Computed values

O-vacancy–2F complex near the interface of an orthorhombic Hf<sub>0.5</sub>Zr<sub>0.5</sub>O<sub>2</sub>(100) layer on amorphous Al<sub>2</sub>O<sub>3</sub>, 0.0 Å deep in a-Al<sub>2</sub>O<sub>3</sub>, measured from interface 1
functional: HSE
remark: one site in one model; not checked against measurements
binding energy (positive if bound) relative to 2 separate atoms of interstitial F 6.0 Å into the orthorhombic Hf0.5Zr0.5O2 (Fermi level at the CBM of orthorhombic Hf0.5Zr0.5O2): 1.99 eV